1. Nb2Rh5 (Cmmm): DFT (r2SCAN) shear modulus μ 130 GPa, elastic modulus 335 GPa
2. BeGeSbP (Cc): DFT (r2SCAN) shear modulus μ 54 GPa, elastic modulus 130 GPa
3. Mn6AlSi (P4/mmm): DFT (r2SCAN) shear modulus μ 88 GPa, elastic modulus 213 GPa
4. MoOs2 (C2/m): DFT (r2SCAN) shear modulus μ 195 GPa, elastic modulus 497 GPa
5. La4Pt3Zn (Pmm2): DFT (r2SCAN) shear modulus μ 16 GPa, elastic modulus 45 GPa
6. ScPd6In8 (R-3): DFT (r2SCAN) shear modulus μ 43 GPa, elastic modulus 113 GPa
7. FeCo6 (C2/m): DFT (r2SCAN) shear modulus μ 110 GPa, elastic modulus 279 GPa
8. Na4Fe(As3O9)2·4H2O (P-1): r2SCAN+U shear modulus μ 16 GPa, elastic modulus 42 GPa
9. Cu2ZnGeTeS3 (Cm): DFT (r2SCAN) shear modulus μ 33 GPa, elastic modulus 86 GPa
10. VNiAs (Pnma): DFT (r2SCAN) shear modulus μ 77 GPa, elastic modulus 198 GPa
11. Sn3WO6 (R3): DFT (r2SCAN) shear modulus μ 19 GPa, elastic modulus 46 GPa
12. Y3N2 (R-3m): DFT (r2SCAN) shear modulus μ 49 GPa, elastic modulus 126 GPa
13. CoBe2 (Cmcm): DFT (r2SCAN) shear modulus μ 129 GPa, elastic modulus 313 GPa
14. Zr2O (P-3m1): DFT (r2SCAN) shear modulus μ 96 GPa, elastic modulus 242 GPa
15. LaMg4Ni (P-62m): DFT (r2SCAN) shear modulus μ 23 GPa, elastic modulus 60 GPa
16. CuV(PO4)2 (P-1): r2SCAN+U shear modulus μ 53 GPa, elastic modulus 130 GPa